First-principles data

[r2SCAN+rVV10] RbAuPSe₂S (C2/m): m*_DOS (electrons) = 0.74 m₀, conduction band effective density of states Nc at 300 K = 1.6e+19 per cm³, energy offset of the second conduction band from the first = 0.47 eV, effective mass of a hole (m*h) = 0.89 m₀, valence-band density-of-states effective mass = 1.7 m₀, valence-band effective DOS at 300 K = 5.5e+19 per cm³
[r2SCAN meta-GGA] Ba₂Ir₃ZnSn₄ (P4̄m2): closest Ir–Sn contact distance = 2.68 Å, closest Zn–Sn contact distance = 2.73 Å, closest Ba–Ir contact distance = 3.54 Å
[r2SCAN meta-GGA] EuHf(PO₄)₂ (C2/m): 3p orbital population per P atom (occupied states) = 1.0, mean energy of the filled phosphorus 3p states measured from the valence band edge = -9.42 eV, 2p orbital population per O atom (occupied states) = 4.7, mean energy of the filled oxygen 2p states measured from the valence band edge = -7.00 eV
[r2SCAN meta-GGA] La₂Au₃Al₄Sb (P4̄m2): R(450 nm) = 55 %, R(550 nm) = 54 %, R(633 nm) = 52 %, R(650 nm) = 52 %